Simulation summary

| compound | symmetry | case | functional | remark | net magnetic moment μ [μB per atom] | measured |
|---|---|---|---|---|---|---|
| L10 NiPt | - | +3% shear strain between [001] and [100] | PBEsol | - | 0.46 | unstrained NiPt (disordered, Fm-3m): saturation moment per atom = 0.25 μB (disordered, vibrating sample magnetometer) |
| Sr3NiNb2O9 | P-3m1 | - | HSE06 | - | 0.13 | - |
| MnCu3Te4 | #215 | - | HSE06 | - | 0.33 | - |
| Sr2NiO3I | #129 | - | rMGGAC | - | 0.15 | - |
| ReFe2Al | #216 | - | PBEsol | - | 0.70 | - |
| paramontroseite vanadium(IV) oxide | - | +2% uniaxial strain along [001], other dimensions held | LDA | - | 0.33 | - |
| Au2Cu2O3 | #141 | on the lattice of Ag2Cu2O3 | HSE06 | doubtful | 0.29 | - |
| CaMn2P2 | #139 | -1% biaxial strain in the (001) plane | TM | - | 0.54 | - |